Compound  Space group  System  Theory  Result
YCu3O4  Pm-3n  -  HSE06  DOS within ~0.4 eV of E_F 0.294 states/eV per atom
LaRh2Zn3  P6/mmm  Fe incorporated on the Rh sublattice (FeRh), substitution level 1/12  r2SCAN  DOS within ~0.4 eV of E_F 0.514 states/eV per atom; spin polarisation near the Fermi level -3.98 %; M_tot per cell 3.429 Bohr magnetons; highest spin moment of any atom 3.053 Bohr magnetons
TaMoSSe3  P3m1  -  HSE06+D3(BJ)  DOS within ~0.4 eV of E_F 0.282 states/eV per atom
MgRh3Zn2O8  R-3m  neutral Mg antisite on the Rh site (MgRh), periodic cell with 28 atoms  r2SCAN+D3(BJ)+SOC  DOS within ~0.4 eV of E_F 0.546 states/eV per atom
V2Mo2Ge3Si5  Amm2  Mn substituting for V (next to 3 Ge and 7 Si), 1 in 6  HSE06  DOS within ~0.4 eV of E_F 0.261 states/eV per atom
Si6C5Ge  Pm  P incorporated on the C sublattice (PC) (site 5 of 5), 20% P doping  r2SCAN+rVV10  DOS within ~0.4 eV of E_F 0.128 states/eV per atom
SrY2Sn9  P4/mmm  -  r2SCAN  DOS within ~0.4 eV of E_F 0.449 states/eV per atom
Mg3YCu8  Cm  neutral Mg antisite on the Cu site (MgCu) (site 4 of 4), periodic cell with 36 atoms  PBEsol  DOS within ~0.4 eV of E_F 0.453 states/eV per atom